Computed values

## MnP-type PdGe, (010) face, 5.4 Å thick film
DFT (r2SCAN) results
remark: doubtful: it includes the strain energy of another functional's geometry
surface energy: 1.2 J/m2

## CaAgNiP2 (space group I-4m2), (100) surface, 6.1 Å film
DFT (PBEsol) results
surface energy: 1.1 J/m2

## GeSiN2O (space group P2_1), (001) face, 19.2 Å thick film
DFT (PBE) results
remark: doubtful: it includes the strain energy of another functional's geometry
surface energy: 1.5 J/m2

## Pt2HfCa (space group Amm2), (010) face, 5.1 Å thick film
PET-OMAD-S (machine-learned potential) results
surface energy: 1.4 J/m2

## FeSb2 (space group Pnnm), (001) face, 6.2 Å thick film
MACE-MPA-0 (machine-learned potential) results
surface energy: 0.9 J/m2

## MoGeO4 (space group Cmmm), (010) face, 10.1 Å thick film
SevenNet-0 (machine-learned potential) results
remark: not the ground state
surface energy: 0.7 J/m2

## PtRu3 (space group Imm2), (100) face, 5.4 Å thick film
DFT (PBE) results
remark: doubtful: it includes the strain energy of another functional's geometry
surface energy: 2.9 J/m2

## GaBSb2 (space group R3m), (11-20) surface, 6.1 Å film
MS2 results
remark: doubtful: it includes the strain energy of another functional's geometry
surface energy: 0.5 J/m2

## ZrSi2 (space group Fddd), (110) face, 4.4 Å thick film
DFT (r2SCAN) results
surface energy: 1.7 J/m2

## SiGe5C6 (space group P31m), (10-10) face, 14.3 Å thick film
rVV10 results
remark: doubtful: it includes the strain energy of another functional's geometry
surface energy: 0.8 J/m2

## wurtzite MgO (space group P63mc), (10-10) surface, 8.6 Å film
TPSS results
remark: doubtful: it includes the strain energy of another functional's geometry
surface energy: 1.3 J/m2
expt.: MgO (Fm-3m): mean surface energy 1 J/m² (298 K)

## TiHfO4 (space group I-4m2), (100) face, 5.8 Å thick film
DFT (PBE) results
remark: doubtful: it includes the strain energy of another functional's geometry
surface energy: 0.7 J/m2

## TiO2-II (space group Pbcn), (010) face, 11.2 Å thick film
DFT (PBEsol) results
remark: doubtful: it includes the strain energy of another functional's geometry
surface energy: 1.0 J/m2
expt.: TiO2 (rutile, P42/mnm): mean surface energy 2.2 J/m² (calorimetry)

## InCdScO4 (space group R3m), (11-20) face, 3.4 Å thick film
SevenNet-l3i5+D3(BJ) (machine-learned potential) results
surface energy: 1.0 J/m2

## Ni4LuP2 (space group P4_2/mnm), (001) face, 5.3 Å thick film
MACE-MPA-0 (machine-learned potential) results
surface energy: 1.8 J/m2

## Ti2C (space group R-3m), (11-20) face, 6.2 Å thick film
MACE-MPA-0 (machine-learned potential) results
surface energy: 2.8 J/m2

## CdSnTe2 (space group R-3m), (11-20) face, 4.4 Å thick film
PET-OMat-S (machine-learned potential) results
surface energy: 0.1 J/m2

## Sc2TiSiO7 (space group Cm), (010) surface, 13.0 Å film
SevenNet-0 (machine-learned potential) results
surface energy: 1.2 J/m2

## Sr (space group Fm-3m), (001) face, 18.0 Å thick film
revPBE results
remark: doubtful: it includes the strain energy of another functional's geometry
surface energy: 0.3 J/m2

## C11b MoSi2, (100) face, 8.0 Å thick film
AM05 results
remark: doubtful: it includes the strain energy of another functional's geometry
surface energy: 3.0 J/m2

## LN-type SnZnO3, (11-20) face, 10.7 Å thick film
DFT (LDA) results
remark: doubtful: it includes the strain energy of another functional's geometry
surface energy: 1.8 J/m2

## hcp Fe, (11-20) face, 3.6 Å thick film
DFT (PBEsol) results
remark: doubtful
surface energy: 3.9 J/m2
expt.: Fe (α (bcc), Im-3m): mean surface energy 2.2 J/m²

## GeCSi4 (space group P-1), (110) face, 9.2 Å thick film
PET-OMAD-S (machine-learned potential) results
surface energy: 1.8 J/m2

## IrRu (space group R-3m), (11-20) face, 5.4 Å thick film
rev-vdW-DF2 results
remark: doubtful: it includes the strain energy of another functional's geometry
surface energy: 3.4 J/m2

## alpha-quartz SiO2 (space group P3_221), (0001) face, 7.3 Å thick film
DFT (LDA) results
remark: doubtful: it includes the strain energy of another functional's geometry
surface energy: 2.6 J/m2
expt.: SiO2 (quartz, P3121): mean surface energy 0.78 J/m² (powder)

## hexagonal VSi2, (0001) face, 8.5 Å thick film
DFT (LDA) results
remark: doubtful: it includes the strain energy of another functional's geometry
surface energy: 2.5 J/m2

## Hf2ZrTiN4 (space group C2/m), (010) surface, 4.7 Å film
PET-OMat-S (machine-learned potential) results
surface energy: 2.5 J/m2

## CdMgSSe (space group P3m1), (11-20) face, 16.7 Å thick film
PBE+D3(BJ) results
surface energy: 0.6 J/m2

## SnSSe (space group Imma), (110) face, 5.3 Å thick film
PBE+D3(BJ) results
remark: doubtful: it includes the strain energy of another functional's geometry
surface energy: 0.5 J/m2

## CdTe, (110) face, 6.8 Å thick film
DFT (LDA) results
surface energy: 0.4 J/m2

## NiCoFe (space group I4mm), (100) face, 4.9 Å thick film
SevenNet-0 (machine-learned potential) results
surface energy: 2.0 J/m2

## K4SeTe (space group R-3m), (11-20) surface, 8.3 Å film
MACE-MPA-0 (machine-learned potential) results
surface energy: 0.2 J/m2